Calculated properties

SevenNet-l3i5 (machine-learned potential) predicts that Cu2Au6In in Immm (remark: doubtful: it relaxed to a cell whose proportions differ from the given one's by over 8%) has an atomic volume of 17.3 A^3/atom.

HSE06 hybrid DFT gives Au2AsSe in R-3m a heat of formation of 0.16 eV/atom.

SevenNet-0+D3(BJ) (machine-learned potential) predicts that ZrP2O6F2 in P-3m1 has an atomic volume of 13.7 A^3/atom.

DFT (PBEsol) gives PtGe2SeTe2 in Imm2 a calculated band gap of 0.00 eV.

Experiment gives Zr2InC (P63/mmc) a bulk modulus of 127 GPa (MAX phase). DFT (PBEsol) predicts that Zr2InC MAX phase has an incompressibility of 129 GPa.

DFT (PBEsol) predicts that YLu2Hg3 in P4/mmm has a density of states within about 0.2 eV of the Fermi energy of 0.875 states/eV per atom.

BEEF-vdW gives ordered Hf0.5Ti0.5Se2 in Cm (remark: doubtful: it includes the strain energy of another functional's geometry) a heat of formation of -1.19 eV/atom.

HSE06 hybrid DFT predicts that InAlSbAs in Pmm2 (on the lattice of InGaSbAs) has a calculated band gap of 0.99 eV.